Formula	Space group	System	Functional	Remark	Result
BN	F-43m	vacancy of B next to a vacancy of N, charge +1, spin 1/2, about Cs symmetry, nucleus: N with 3 B at 1.47 to 1.50 Å, 2.74 Å from the atom with the most spin, mean of 2 alike	r2SCAN on HSE06 geometries	in a test radical the isotropic part was over 25% off the all-electron value	isotropic part of the nitrogen-14 hyperfine tensor 14.3 MHz; dipolar hyperfine coupling T of ¹⁴N (A∥ = A_iso + 2T) 5.92 MHz
cubic O₃SrTi	No. 221	tungsten replacing titanium	DFT (r2SCAN)	-	closest tungsten–oxygen distance, charge state +2 1.90 Å; W displacement from the ideal lattice site, charge state +2 0.00 Å